Calculated properties

Mo2N (space group I4_1/amd, tetragonal), freestanding 0.85-nm-thick (100)-oriented thin film, 4-layer slab
functional: r2SCAN
relaxed interlayer distance between layers 1 and 2 from the top: 2.091 Å
relaxed interlayer distance between layers 2 and 3 from the top: 2.165 Å
relaxed interlayer distance between layers 3 and 4 from the top: 2.091 Å

Mo (space group Im-3m, cubic), Sb substituting for Mo at a ⟨100⟩ edge dislocation, b = ⟨100⟩, line direction ⟨011⟩, slip plane (011), defect spacing of 8.9 Å along the line
functional: PBEsol
dNN(Sb) at the dislocation core: 2.64 Å
Löwdin atomic charge of Sb at the dislocation core: -0.10 e
separation between the most favourable binding site and the centre of the dislocation core: 1.5 Å
percentage excess in Voronoi volume at its preferred site in the pristine core: 23.7 %

breaking of the Hf-O bond by aqueous F⁻ in hafnium silicate modeled as the cluster Hf(OSiH3)2(OH)-OSiH3, 3 additional explicit waters, etchant concentration 1 mol/L, via initial coordination of the entering group to the metal
functional: r²SCAN-D4/SMD//B3LYP-D4
remark: this method missed its lab check; the change with temperature is unreliable; the metal has fewer neighbors than in many solids, so may react far more easily than its film; the metal may hold too few waters; ωB97M-V's barriers on metals are below measured ones; forms with a further bridge, which can be much lower, were left out
log10 of the pseudo-first-order Eyring rate constant per bond in s⁻¹ at 80 °C and 1 mol/L etchant: 3.9

amorphous InGaZnO_x (In/Ga/Zn molar ratio 2/1/2), In atom (neighbours O at 2.18, 2.18, 2.19 and 2.22 Å; H at 1.89 and 2.10 Å; nearest metal Zn at 3.00 Å; 1.89 Å from the defect) at an O vacancy holding two H (charge 0; as two H on metals; the missing O was bonded to 3 In and 1 Zn; nearest metals In at 2.0 Å, Zn at 2.1 Å, In at 2.2 Å, In at 2.3 Å and Zn at 3.6 Å)
functional: r2SCAN
remark: such values missed their lab check, which had only other elements; a learned potential made the glass
C_Q (e²qQ/h) of ¹¹⁵In: -171 MHz
asymmetry parameter of the nuclear quadrupole interaction: 0.82

Ce-substituted Pca2₁ ZrO2, 6.25% of cation sites, (001) film biaxially strained by +3%, one Zr30Ce2O64 SQS, P reversal in 32 f.u., lowest path found, path unconstrained
functional: r²SCAN+rVV10
saddle-point volume per cation site: 36.03 Å3
computed electronic band gap (at the transition state): 2.31 eV

thermal ALD of CuAl2 on Al/Cu-terminated θ-CuAl2(101) from Cu(hfac)2, then Al(CH3)3, then H2, doses: 10 Pa for 2 s then 100 Pa for 10 s then 100 Pa for 10 s, with 5 s purges, hfac: hexafluoroacetylacetonate
functional: a mean-field microkinetic model on rev-vdW-DF2 (worse than guessing on published processes)
remark: this model missed its lab check; the precursor already loosens a ligand as it lands; the model has no sink for the precursor's carbon, so any that stays limits growth; saturation is unsure, as dense layers rebuild the surface; no growth of CuAl2, with solid C favoured; that may be false, as this functional puts deposition too far uphill
net Al growth per cycle at 200 °C: 0.00 atoms/nm²
net Cu growth per cycle at 200 °C: 0.00 atoms/nm²

gas-phase proton-transfer reaction BBr3 + H2O2 → BBr2OOH + HBr
functional: transition-state theory with Eckart tunneling on ωB97M-V//ωB97X-D3(BJ)
remark: this method missed its lab check on rates
log10 of the high-pressure-limit rate constant (cm³ molecule⁻¹ s⁻¹) at 100 °C: -19.2
log10 of the high-pressure-limit rate constant (cm³ molecule⁻¹ s⁻¹) at 200 °C: -18.1
log10 of the high-pressure-limit rate constant (cm³ molecule⁻¹ s⁻¹) at 300 °C: -17.4
log10 of the high-pressure-limit rate constant (cm³ molecule⁻¹ s⁻¹) at 400 °C: -16.8

InP, antisite indium on the phosphorus sublattice (In_P), M_tot = 3 μ_B at q = +1, M_tot = 2 μ_B at q = 0
functional: HSE06
(0/+1) charge transition level above the VBM: 0.68 eV
(0/+1) charge transition level below the CBM: 0.67 eV

4H-SiC (space group P63mc), C on Si's site next to vanadium (V, which isn't a vacancy) on Si's site, 4H polytype, charge -1, spin 1, on the quasi-cubic site of Si and the quasi-cubic site of Si, about C1 symmetry, nucleus: Si with 4 C at 1.85 to 1.91 Å, 3.06 Å from the atom with the most spin
functional: DD-PBE0 on HSE06 geometries
spin-up minus spin-down electron count in the atom's Voronoi cell: 0.009 electrons

bare Cu(100), C atom (in CO; bonded to O, and to 4 Cu of the surface) of reacted Mo(CO)6 (split into C5MoO5 (on Cu) and CO (on Cu)), coverage 0.99 per nm²
functional: r²SCAN on r²SCAN+rVV10 geometries
remark: other products may be lower
Q_Bader of C (ground state): 0.58 e
Bader charge on core-ionised C, counting the hole's positive charge: -0.12 e
Bader electrons gained by the adsorbate upon core-hole creation (overestimates the charge transfer): 1.19

amorphous InGaZnO_x (In/Ga/Zn molar ratio 2/3/1), O atom (bonded to 2 In and 1 Ga; 2.61 Å from the defect) at an O vacancy holding one H (charge -1; as H on metal; the missing O was bonded to 2 In and 2 Ga; nearest metals In at 1.6 Å, In at 2.1 Å, Ga at 2.2 Å, Ga at 2.3 Å and Zn at 3.4 Å)
functional: r2SCAN
remark: such values missed their lab check; a learned potential made the glass; metals trap two of the electrons, and in HSE06 such forms are almost never as stable as charge +1
¹⁷O quadrupole coupling constant (C_Q): 4.31 MHz
asymmetry parameter of the nuclear quadrupole interaction: 0.80

amorphous InGaZnO4 (cooled at 3 K/ps), In atom (bonded to 5 O; 2.19 Å from the defect) at an O vacancy (charge +2; the missing O was bonded to 2 In and 2 Zn; nearest metals Zn at 2.1 Å, In at 2.2 Å, In at 2.3 Å, Zn at 2.5 Å and Ga at 2.7 Å)
functional: r2SCAN
remark: not checked against measurements; a learned potential made the glass; includes a lasting rearrangement of the glass; without the cell's charged background, about 0.2 eV higher per unit of positive charge; with the core hole its sign may differ
initial-state In 1s binding energy relative to the average for indium in the defect-free film: -0.07 eV
initial-state ΔBE(In 1s) vs. the same atom without the defect: -0.04 eV

gaseous Ta(vinyl)Cl4, name: tetrachloro(vinyl)tantalum
functional: G0W0@ωB97X-D3(BJ)//ωB97X-D3(BJ)
remark: not checked against measurements
binding energy of occupied level 13, counted from the highest, with levels of like energy grouped: 16.3 eV
binding energy of occupied level 14, counted from the highest, with levels of like energy grouped: 19.4 eV
binding energy of occupied level 15, counted from the highest, with levels of like energy grouped: 24.6 eV
binding energy of occupied level 16, counted from the highest, with levels of like energy grouped: 24.7 eV
binding energy of occupied level 17, counted from the highest, with levels of like energy grouped: 25.0 eV
binding energy of occupied level 18, counted from the highest, with levels of like energy grouped: 25.5 eV

third transition state in the aqueous oxidation of the Si-Ge bond of SiH(OH)2-GeH3 (a cluster model of SiGe) by H2O2 with HF, 3 further explicit waters, etchant at 1 mol/L, its parts already together, multistep oxidation; at this point: Ge-O forms, Si-Ge breaks, O-O breaks and H transfer
functional: ωB97M-V/SMD//B3LYP-D4
Si(central)–Ge(leaving) Wiberg index: 0.65
central Si atomic charge (IAO): 1.38 e
intrinsic atomic orbital (IAO) charge of the departing germanium: 0.12 e

the gas-phase protolysis MoHCp(CO)3 + N2H4 → MoH(NH2NH)(CO)3 + CpH
functional: transition-state theory with Eckart tunneling on PBE0-D3(BJ)//ωB97X-D3(BJ)
remark: the same calculation in ωB97M-V missed its lab check on rates
log10 of the high-pressure-limit rate constant (cm³ molecule⁻¹ s⁻¹) at 100 °C: -31.5
log10 of the high-pressure-limit rate constant (cm³ molecule⁻¹ s⁻¹) at 200 °C: -28.0
log10 of the high-pressure-limit rate constant (cm³ molecule⁻¹ s⁻¹) at 300 °C: -25.7
log10 of the high-pressure-limit rate constant (cm³ molecule⁻¹ s⁻¹) at 400 °C: -24.0

amorphous La2Si2O7, reaction Si-O + CH3OH → Si-OCH3 + H-O of one molecule with one Si-O bond, lowest found in a search over such bonds
functional: rev-vdW-DF2 on r²SCAN+rVV10 geometries
remark: the same calculation in r2SCAN+rVV10 missed its lab check on reaction energies; a learned potential made the glass; the search is unsure in glasses with a metal; includes a lasting rearrangement of the glass
reaction energy ΔE referenced to the isolated molecule and the bare glass, negative if favorable: -0.62 eV

the gas-phase ligand exchange TaH2(CH3O)3 + AlH3 → TaH3(CH3O)2 + AlH2(CH3O)
functional: ωB97X-D3(BJ)
Ta-H bond length in the first product (bond formed by the reaction): 1.77 Å
Ta-H Mayer BO (bond formed, product 1): 0.97
q_Ta (Hirshfeld, product 1): 0.59 e
interatomic distance R(Al-O) of the newly created bond in the second product: 1.69 Å
Mayer bond order of the new Al-O bond in the second product: 1.17
Al Hirshfeld charge (product 2): 0.56 e

H interstitial in 1:1:1 (In:Sn:Zn) amorphous In-Sn-Zn oxide, averaged over samples, Fermi level at EC, chemical potential from ½H2
functional: DD-PBE0
remark: a learned potential made the glass; the activation energy is too high, to judge by measurements on In-Ga-Zn oxides
formation plus migration energy for long-range diffusion, from the lowest-energy site, charge state +1: 0.25 eV

hydroxylated w-ZnO(0001) with a bridging OH coverage of 5.6 nm⁻², surface O atom (bonded to H and Zn, and to Al of the adsorbate; 0.7 Å above the adsorbate-free surface's top heavy atom) beside reacted AlMe3 (split into C2H6Al (on O) and CH3 (on Zn)), 0.92 nm⁻² coverage
functional: r²SCAN ΔSCF on r²SCAN+rVV10 geometries
remark: its lab check passed, but had no case like this; the slab has an unscreened polarization field; the slab's own field lowers the top's lines by roughly 0.2 eV against the substrate's; other products may be lower
binding energy Eb of the oxygen 1s level with respect to the vacuum level of the surface without adsorbates (calibrated to one measured line): 535.24 eV
oxygen 1s core-electron binding energy shift (ΔCEBE) from the same level in the substrate: 1.96 eV
O 1s CLS in the initial-state approximation, relative to the substrate peak: 0.42 eV

rock salt Al0.67Sc0.33N with Si on 4.17% of the cation sites and C on 4.17% of the anion sites, stress-free, one quasi-random Al30Sc16Si2C2N46 cell
functional: PBEsol
remark: the same calculation in r2SCAN+rVV10 missed its lab check
relative energy with respect to the wurtzite phase: 74.0 meV per formula unit

gaseous SO(OH), name: hydroxooxosulfur
functional: G0W0@ωB97X-D3(BJ)//ωB97X-D3(BJ)
remark: not checked against measurements
binding energy of occupied level 13, counted from the highest, with levels of like energy grouped: 22.7 eV
binding energy of occupied level 14, counted from the highest, with levels of like energy grouped: 32.0 eV
binding energy of occupied level 15, counted from the highest, with levels of like energy grouped: 34.1 eV

amorphous InGaZnO_x (In/Ga/Zn molar ratio 1/1/4), Zn atom (neighbours O at 1.97, 2.04, 2.06 and 2.37 Å; H at 1.78 Å; nearest metal Zn at 2.98 Å; 1.78 Å from the defect) at an O vacancy holding two H (charge +2; as one H on metal and a hydroxyl; the missing O was bonded to 2 In and 2 Zn; nearest metals In at 1.9 Å, Zn at 2.1 Å, Zn at 2.2 Å, Ga at 3.1 Å and In at 3.2 Å)
functional: r2SCAN
remark: not checked against measurements; a learned potential made the glass; without the cell's charged background, about 0.2 eV higher per unit of positive charge; with the core hole its sign may differ
initial-state Zn 1s binding energy relative to the average for zinc in the defect-free film: 0.77 eV
initial-state ΔBE(Zn 1s) vs. the same atom without the defect: 0.60 eV

NiSi2 (space group Fm-3m, cubic), vacancy-assisted cobalt migration, begun from Co on an Si site and an Si vacancy, lowest pair configuration with Co relocated to an Ni site
functional: r2SCAN
remark: this method missed its lab check; an upper bound
activation energy for diffusion with a frozen-in vacancy concentration: 1.47 eV

gas-phase dissociative electron attachment e⁻ + MgCl(NEtMe) → MgCl + NEtMe⁻
functional: PBE0-D3(BJ)//ωB97X-D3(BJ)
remark: not checked against measurements
thermochemical threshold Eth(0 K): 2.23 eV

single V atom adsorbed on Ru(0001) with a monolayer of H in the fcc hollow sites
functional: r²SCAN+rVV10
remark: this method missed its lab check on metal adatoms; one such structure, met by chance
Ead from the free atom, after surface incorporation or rearrangement: -3.870 eV

amorphous In-Ga oxide (In:Ga = 1:1), O atom (bonded to 3 Ga; 3.85 Å from the defect) at an O vacancy with one H 2.1 Å away (charge -1; as H on metal; the missing O was bonded to 3 Ga; the metals nearest to the vacant site are Ga at 1.7 Å, In at 1.7 Å, Ga at 2.7 Å, Ga at 3.3 Å and Ga at 3.4 Å)
functional: HSE06 on r²SCAN geometries
remark: such values missed their lab check; a learned potential made the glass; metals trap two of the electrons, and in HSE06 such forms are almost never as stable as charge +1; includes a lasting rearrangement of the glass
¹⁷O quadrupole coupling constant (C_Q): 5.46 MHz

amorphous In-Ga mixed oxide with a molar In-to-Ga ratio of 1:5, O atom (bonded to 3 Ga; 2.55 Å from the defect) at an O vacancy with one H 2.8 Å away (charge -1; as H on metal; the missing O was bonded to 3 Ga; the metals nearest to the vacant site are Ga at 1.5 Å, Ga at 1.7 Å, Ga at 2.2 Å, Ga at 3.2 Å and Ga at 3.3 Å)
functional: r2SCAN
remark: such values missed their lab check; a learned potential made the glass; metals trap two of the electrons, and in HSE06 such forms are almost never as stable as charge +1
¹⁷O quadrupole coupling constant (C_Q): 5.10 MHz
asymmetry parameter of the nuclear quadrupole interaction: 0.30

vacuum-separated HfO2 (011) slab containing 8 cation planes and constructed from the non-centrosymmetric orthorhombic structure (space group Pca2_1), polar axis: c, cell: 1x2 (74 Å²), adsorbates: OH⁻ (positive face) and H⁺ (negative face), pairs per cell: 1
functional: r²SCAN+rVV10
remark: not checked against measurements; sensitive to the arrangement of H
vacuum level on the side the polarization points toward minus that on the opposite side: -0.39 eV

BN (space group F-43m, cubic), manganese-on-boron substitution (Mn_B)
functional: r2SCAN
minimum Mn–N interatomic distance in charge state -1: 1.85 Å
Δr(Mn) from the lattice site, q = -1: 0.00 Å

decomposition of AlH(CH3)2* to Al(CH3)2* + H* over aluminum-terminated Al3Ti(110) with preadsorbed bromine (8.6 atoms/nm²), slab area 1.4 × 10⁻¹⁴ cm² per cell
functional: optB88-vdW//rev-vdW-DF2
remark: the same calculation in rev-vdW-DF2 missed its lab check on clean surfaces' barriers; the layer has a lower arrangement that the search missed; the surface itself rearranges; counts from the reactant's rearranged layer; may include a further rebuilding of the surface; a lower path, on which other bonds change too, may exist; it binds differently on the clean surface
difference in gas-referenced transition-state energy between the covered and clean surfaces (covered − clean): 0.44 eV

Al2O3 monolayer (α-In2Se3 prototype), AbCaB stacking (octahedral metals, centred middle anion), cell fixed to the polar form
functional: PBEsol
remark: not checked against measurements
relative energy with respect to the polar structure: -44.20 meV per 5-atom cell

SiF2I2* dissociation to SiF2I* + I* on the Ti5Si3(0001) surface exposing both Si and Ti
functional: r²SCAN+rVV10//rev-vdW-DF2
remark: the same calculation in rev-vdW-DF2 missed its lab check; run without spin, with rev-vdW-DF2's change with spin added; the program warned about an electronic state; it probably has a faster way to split
apparent activation energy relative to the gas-phase reactant: -2.56 eV